We ran r²SCAN on Mg₂Sn₂Sr [I4/mmm, #139] (+1.2% axial strain in the [110] direction) and found that its average transverse strain is -0.352 %.

We ran r2SCAN+D3(BJ) on δ-GaSe [P63mc] (-1% uniaxial strain along [11-20]) and found that its average transverse strain is 0.224 %.

We ran r²SCAN on tetragonal silicon(IV) sulfide [I4̄2d, #122] (-3% axial strain in the [001] direction) and found that its average transverse strain is 1.542 %.

We ran r²SCAN on GeSi5 [I-4m2] (-1.6% uniaxial strain along [001]) and found that its average transverse strain is 0.436 %.

We ran HSE06 on B4PAsSb2 [R3m] (+1% uniaxial strain along [11-20]) and found that its average transverse strain is -0.140 %.

We ran r²SCAN on Si5C3 [R3m] (+2% uniaxial strain along [0001]) and found that its average transverse strain is -0.332 %.

When barium silicofluoride [R3̄m, #166] (+3% axial strain in the [0001] direction) is calculated with HSE06, the average transverse strain is -0.665 %.

We ran HSE06 on AsB₂N [P4̄m2, #115] (+0.8% axial strain in the [001] direction) and found that its average transverse strain is -0.163 %.

We ran r²SCAN on magnesia [P4₂/mnm, #136] (-1.5% axial strain in the [110] direction) and found that its average transverse strain is 0.349 %.

We ran r2SCAN+D3(BJ) on Ga4Al4TeSe7 [P3m1] (-2% uniaxial strain along [11-20]) and found that its average transverse strain is 0.427 %.

When LiNbO3-type lithium metatantalate (+3% axial strain in the [0001] direction) is calculated with r²SCAN, the average transverse strain is -0.816 %.

When Sn2PbSi [P-6m2] (-1% uniaxial strain along [0001]) is calculated with r²SCAN, the average transverse strain is 0.257 %.